We ran SG4 on F5Na [I4_1/amd] and found that its volume is 14 Å³/atom.